{"formula": "neutral Si–N bond hydrolysis in Si(OH)3–N(CH3)2 (SiCN cluster model) in water", "case": "3 further explicit waters, in pure water, associative path", "xc": "r2SCAN-D4/SMD//B3LYP-D4", "remark": "this method missed its lab check", "G_rel of the reactant complex (RC) at 25 °C, with the infinitely separated reactants set to zero [kJ/mol]": -12.1, "free energy of activation from the separated reactants to the first transition state at 25 °C (Si–O bond formation with 2 hydrogen transfers) [kJ/mol]": 34.4, "Gibbs energy of the addition intermediate at 25 °C measured from the isolated reactants [kJ/mol]": -20.9, "Gibbs free energy of TS2 (Si–N bond cleavage with H transfer) relative to the separated reactants at 25 °C [kJ/mol]": -7.4, "product-complex free energy at 25 °C, referenced to the free reactants [kJ/mol]": -66.2}
{"formula": "acid hydrolysis of the Si-N bond in the silicon oxynitride cluster model Si(NHSiH3)(OSiH3)(OH)-NHSiH3 by aqueous H3O⁺", "case": "3 further explicit waters, etchant at 1 mol/L, associative path", "xc": "ωB97M-V/C-PCM//B3LYP-D4", "remark": "this method missed its lab check", "G_rel of the reactant complex (RC) at 25 °C, with the infinitely separated reactants set to zero [kJ/mol]": 20.8, "ΔG of TS1 for Si-O bond formation at 25 °C with respect to the separate reactants [kJ/mol]": 40.9, "free-energy difference at 25 °C (first intermediate, an adduct, minus separated reactants) [kJ/mol]": 30.1, "ΔG of the second intermediate vs. separated reactants (adduct, 25 °C) [kJ/mol]": 52.3, "Gibbs free energy of the third intermediate (adduct) relative to the separated reactants at 25 °C [kJ/mol]": 0.0, "ΔG(isolated reactants → Si–N cleavage TS4) at 25 °C [kJ/mol]": 16.9}
{"formula": "Ga–As oxidation reaction between HO2⁻ and the Ga(OH)2(H2O)–AsH2 molecular cluster model of GaAs in aqueous solution", "case": "3 further explicit waters, etchant at 1 mol/L, multistep oxidation", "xc": "ωB97M-V/C-PCM//B3LYP-D4", "remark": "this method missed its lab check; includes the metal's uptake of water; the metal may hold too few waters", "G_rel of the reactant complex (RC) at 25 °C, with the infinitely separated reactants set to zero [kJ/mol]": -61.8, "Gibbs energy of the first intermediate relative to the separated reactants (with the bond whole and no new group other than water on the metal after the oxidant has split, 25 °C) [kJ/mol]": -282.8, "free energy of the second transition state (formation of the Ga–O bond) relative to the isolated reactants at 25 °C [kJ/mol]": -258.0, "Gibbs energy of the second intermediate relative to the separated reactants (with the bond whole and a new group other than water on the metal after the oxidant has split, 25 °C) [kJ/mol]": -263.4, "free-energy change from the separated reactants to the third transition state at 25 °C (breaking of the Ga-As bond and transfer of 2 H) [kJ/mol]": -244.3, "product-complex free energy at 25 °C, referenced to the free reactants [kJ/mol]": -364.4}
{"formula": "aqueous cleavage of the B-N bond of B(NH2)(OH)-NHB(NH2)2 (a cluster model of boron nitride) by OH⁻", "case": "3 further explicit waters, etchant at 1 mol/L, associative path", "xc": "LC-ωPBE-D3(BJ)/SMD//B3LYP-D4", "remark": "this method missed its lab check", "G_rel of the reactant complex (RC) at 25 °C, with the infinitely separated reactants set to zero [kJ/mol]": 30.0, "ΔG of TS1 for B-O bond formation at 25 °C with respect to the separate reactants [kJ/mol]": 90.2, "free-energy difference at 25 °C (first intermediate, an adduct, minus separated reactants) [kJ/mol]": 45.9, "Gibbs energy ΔG of transition state 2 (transfer of hydrogen) relative to the infinitely separated reactants at 25 °C [kJ/mol]": 60.5, "ΔG of the second intermediate vs. separated reactants (adduct, 25 °C) [kJ/mol]": 51.8, "G(TS3, B-N breaking) − ΣG(isolated reactants) at 25 °C [kJ/mol]": 57.7}
{"formula": "aqueous-phase scission of the gallium–oxygen bond in Ga(OH)F(H2O)-OGa(OH)2(H2O) (a molecular model for Ga2O3) by H3PO4", "case": "3 further explicit waters, etchant at 1 mol/L, a path on which the metal first binds the new group", "xc": "ωB97M-V/C-PCM//B3LYP-D4", "remark": "this method missed its lab check; includes the metal's uptake of water; the metal may hold too few waters; forms with a further bridge, which can be much lower, were left out", "G_rel of the reactant complex (RC) at 25 °C, with the infinitely separated reactants set to zero [kJ/mol]": 9.6, "G_rel of the Ga–O bond-forming, H-transfer transition state TS1 (25 °C, zero at separated reactants) [kJ/mol]": 19.1, "Gibbs free energy of the intermediate (bond intact, new non-water ligand on the metal) relative to the separated reactants at 25 °C [kJ/mol]": -60.1, "free energy of the second transition state (Ga–O bond breaking) relative to the isolated reactants at 25 °C [kJ/mol]": -4.2, "product-complex free energy at 25 °C, referenced to the free reactants [kJ/mol]": -5.5}
{"formula": "the aqueous cleavage of the Si-O bond of Si(OCH3)2(CH2OC(O)(CH2CH2CH3))-OCH3 by acid hydrolysis with H3O⁺", "case": "3 further explicit waters, etchant at 1 mol/L, associative path", "xc": "ωB97M-V/SMD//B3LYP-D4", "remark": "this method missed its lab check; probably too high, as the hydronium must stay beside the bond", "G_rel of the reactant complex (RC) at 25 °C, with the infinitely separated reactants set to zero [kJ/mol]": 20.6, "G_rel of the Si–O bond-forming, H-transfer transition state TS1 (25 °C, zero at separated reactants) [kJ/mol]": 59.3, "free-energy difference at 25 °C (first intermediate, an adduct, minus separated reactants) [kJ/mol]": 55.7, "ΔG of the second intermediate vs. separated reactants (adduct, 25 °C) [kJ/mol]": 55.1, "Gibbs free energy of TS2 (Si–O bond cleavage with H transfer) relative to the separated reactants at 25 °C [kJ/mol]": 66.6, "product-complex free energy at 25 °C, referenced to the free reactants [kJ/mol]": 30.5}
{"formula": "aqueous-phase reaction of HF2⁻ with Si(OH)3-SiH3 (Si cluster model) that breaks the Si-Si bond", "case": "3 further explicit waters, etchant at 1 mol/L, associative path", "xc": "DLPNO-CCSD(T)/CBS//B3LYP-D4 plus ωB97M-V/SMD solvation", "remark": "this method missed its lab check", "G_rel of the reactant complex (RC) at 25 °C, with the infinitely separated reactants set to zero [kJ/mol]": 11.7, "ΔG of TS1 for Si-F bond formation at 25 °C with respect to the separate reactants [kJ/mol]": 55.4, "Gibbs energy of the addition intermediate at 25 °C measured from the isolated reactants [kJ/mol]": 29.4, "TS2 free energy referenced to the infinitely separated reactants (Si–Si bond rupture and H transfer, 25 °C) [kJ/mol]": 49.1, "product-complex free energy at 25 °C, referenced to the free reactants [kJ/mol]": -122.9}
{"formula": "aqueous cleavage of the Si-O bond of Si(OSiH3)(OH)2-OSiH3 (a cluster model of SiO2) by water (helped by NH4⁺)", "case": "3 further explicit waters, etchant at 1 mol/L, associative path", "xc": "r2SCAN-D4/SMD//B3LYP-D4", "remark": "this method missed its lab check", "G_rel of the reactant complex (RC) at 25 °C, with the infinitely separated reactants set to zero [kJ/mol]": 11.5, "free-energy difference at 25 °C (first intermediate, an adduct, minus separated reactants) [kJ/mol]": 59.8, "Gibbs energy ΔG of transition state 2 (transfer of hydrogen) relative to the infinitely separated reactants at 25 °C [kJ/mol]": 78.8, "ΔG of the second intermediate vs. separated reactants (adduct, 25 °C) [kJ/mol]": 80.0, "Gibbs free energy of the third intermediate (adduct) relative to the separated reactants at 25 °C [kJ/mol]": 70.0, "ΔG(isolated reactants → Si–O cleavage TS4) at 25 °C [kJ/mol]": 74.3}
{"formula": "aqueous-phase scission of the gallium–oxygen bond in Ga(OH)F(H2O)-OGa(OH)2(H2O) (a molecular model for Ga2O3) by the HF2⁻ ion", "case": "3 further explicit waters, etchant at 1 mol/L, a path on which the metal first binds the new group", "xc": "LC-ωPBE-D3(BJ)/SMD//B3LYP-D4", "remark": "this method missed its lab check; includes the metal's uptake of water; the metal may hold too few waters; forms with a further bridge, which can be much lower, were left out", "G_rel of the reactant complex (RC) at 25 °C, with the infinitely separated reactants set to zero [kJ/mol]": -3.0, "ΔG of TS1 for Ga-F bond formation at 25 °C with respect to the separate reactants [kJ/mol]": 20.3, "G_rel of the 1st intermediate (intact bond, new metal-bound group other than H2O, T = 25 °C, referenced to separated reactants) [kJ/mol]": -24.9, "free energy of the second transition state (formation of the Ga–F bond) relative to the isolated reactants at 25 °C [kJ/mol]": 0.2, "ΔG of the second intermediate vs. separated reactants (bond intact, new ligand other than H2O on the metal, 25 °C) [kJ/mol]": -41.8, "G(TS3, Ga-O breaking) − ΣG(isolated reactants) at 25 °C [kJ/mol]": -5.9}
{"formula": "attack of HF(aq) that breaks the Si–N bond of SiF3-NHSiH3 (a cluster representing silicon nitride)", "case": "3 further explicit waters, etchant at 1 mol/L, associative path", "xc": "PBE0-D3(BJ)/SMD//B3LYP-D4", "remark": "this method missed its lab check", "G_rel of the reactant complex (RC) at 25 °C, with the infinitely separated reactants set to zero [kJ/mol]": 27.8, "free energy of activation from the separated reactants to the first transition state at 25 °C (Si–F bond formation with 2 hydrogen transfers) [kJ/mol]": 34.3, "free-energy difference at 25 °C (first intermediate, an adduct, minus separated reactants) [kJ/mol]": -0.6, "Gibbs energy ΔG at 25 °C of transition state 2 (2 hydrogen transfers) referenced to infinitely separated reactants [kJ/mol]": -1.5, "ΔG of the second intermediate vs. separated reactants (adduct, 25 °C) [kJ/mol]": -19.1, "relative Gibbs energy of the third transition state (Si-O bond formation, 25 °C, separated reactants = 0) [kJ/mol]": -4.2}
{"formula": "aqueous cleavage of the Si-O bond of Si(OH)3-OAs(OH)2 (a cluster model of arsenic-doped oxide) by F⁻", "case": "3 further explicit waters, etchant at 1 mol/L, associative path", "xc": "ωB97M-V/C-PCM//B3LYP-D4", "remark": "this method missed its lab check", "G_rel of the reactant complex (RC) at 25 °C, with the infinitely separated reactants set to zero [kJ/mol]": -4.3, "ΔG of TS1 for Si-F bond formation at 25 °C with respect to the separate reactants [kJ/mol]": 29.5, "Gibbs energy of the addition intermediate at 25 °C measured from the isolated reactants [kJ/mol]": 8.3, "free energy of the second transition state (Si–O bond breaking) relative to the isolated reactants at 25 °C [kJ/mol]": 31.7, "product-complex free energy at 25 °C, referenced to the free reactants [kJ/mol]": 9.4}
{"formula": "Si-N bond breaking by 2 HF (aqueous, Si3N4 cluster model SiF3-NHSiH3)", "case": "3 further explicit waters, etchant at 1 mol/L, its parts already together, associative path", "xc": "r2SCAN-D4/SMD//B3LYP-D4", "remark": "this method missed its lab check", "G_rel of the reactant complex (RC) at 25 °C, with the infinitely separated reactants set to zero [kJ/mol]": 21.3, "G_rel of the Si–F bond-forming, H-transfer transition state TS1 (25 °C, zero at separated reactants) [kJ/mol]": 22.8, "free-energy difference at 25 °C (first intermediate, an adduct, minus separated reactants) [kJ/mol]": 0.2, "ΔG of the second intermediate vs. separated reactants (adduct, 25 °C) [kJ/mol]": -20.4, "ΔG(25 °C) for separated reactants → TS3 (H transfer accompanying Si–F formation) [kJ/mol]": -14.0, "Gibbs free energy of the third intermediate (adduct) relative to the separated reactants at 25 °C [kJ/mol]": -71.7}
{"formula": "Ge-Ge cleavage by HF2⁻(aq) in SiGe modeled as the Ge(GeH3)(SiH3)(OH)-GeH3 cluster", "case": "3 further explicit waters, etchant at 1 mol/L, direct path with no adduct", "xc": "r2SCAN-D4/SMD//B3LYP-D4", "remark": "this method missed its lab check", "G_rel of the reactant complex (RC) at 25 °C, with the infinitely separated reactants set to zero [kJ/mol]": 16.8, "Gibbs energy of the first intermediate relative to the separated reactants (with the bond broken and a new group on the center, 25 °C) [kJ/mol]": 111.8, "relative Gibbs energy of TS2 at 25 °C (forming Ge–F bond, 3 H transfers, separated reactants = 0) [kJ/mol]": 130.1, "Gibbs free energy of the second intermediate (bond cleaved, new group on the central atom) relative to the separated reactants at 25 °C [kJ/mol]": 125.1, "Gibbs energy ΔG of transition state 3 (involving 2 hydrogen transfers) at 25 °C referenced to the reactants at infinite separation [kJ/mol]": 130.1, "product-complex free energy at 25 °C, referenced to the free reactants [kJ/mol]": 20.5}
{"formula": "Si-Si bond cleavage in Si(SiH3)(OH)2-SiH3 (a cluster model of silicon) by NH3 in aqueous solution", "case": "3 further explicit waters, etchant at 1 mol/L, associative path", "xc": "DLPNO-CCSD(T)/CBS//B3LYP-D4 plus ωB97M-V/SMD solvation", "remark": "this method missed its lab check", "G_rel of the reactant complex (RC) at 25 °C, with the infinitely separated reactants set to zero [kJ/mol]": 18.2, "ΔG of TS1 for Si-N bond formation at 25 °C with respect to the separate reactants [kJ/mol]": 54.0, "free-energy difference at 25 °C (first intermediate, an adduct, minus separated reactants) [kJ/mol]": 50.0, "ΔG(separated reactants → TS2) for Si–Si bond cleavage at 25 °C [kJ/mol]": 101.3, "Gibbs free energy of the second intermediate (bond cleaved, new group on the central atom) relative to the separated reactants at 25 °C [kJ/mol]": 95.3, "Gibbs free energy change at 25 °C from the isolated reactants to the third transition state (transfer of hydrogen) [kJ/mol]": 96.2}
{"formula": "reaction in which peracetic acid oxidizes the Si–Ge bond of the SiGe model cluster SiH(GeH3)(SiH3)–GeH3 in water", "case": "3 further explicit waters, etchant at 1 mol/L, one-step oxidation", "xc": "r2SCAN-D4/SMD//B3LYP-D4", "remark": "this method missed its lab check", "G_rel of the reactant complex (RC) at 25 °C, with the infinitely separated reactants set to zero [kJ/mol]": 24.9, "Gibbs energy of the transition state relative to the separated reactants (Si-O forms, Ge-O forms, Si-Ge breaks, O-O breaks and H transfer, 25 °C) [kJ/mol]": 79.3, "product-complex free energy at 25 °C, referenced to the free reactants [kJ/mol]": -373.3}
{"formula": "Ge–Si bond oxidation in Ge(SiH3)F2-SiH3 (SiGe cluster model) by aqueous H2O2", "case": "3 further explicit waters, etchant at 1 mol/L, multistep oxidation", "xc": "PBE0-D3(BJ)/SMD//B3LYP-D4", "remark": "this method missed its lab check", "G_rel of the reactant complex (RC) at 25 °C, with the infinitely separated reactants set to zero [kJ/mol]": 26.1, "Gibbs energy of the first transition state relative to the separated reactants (Si-O forms, Ge-Si breaks and H transfer, 25 °C) [kJ/mol]": 52.6, "G_rel of the intermediate (bond cleaved without replacement, T = 25 °C, isolated reactants as zero) [kJ/mol]": 39.6, "Gibbs energy of the second transition state relative to the separated reactants (Ge-O forms, O-O breaks and H transfer, 25 °C) [kJ/mol]": 72.1}